Computed values

PBEsol predicts that Si [Fd-3m] (in tension along [110], other stresses relaxed) (remark: the same calculation in r2SCAN missed its lab check) has an ideal tensile strength (first peak of the true stress) of 16.5 GPa.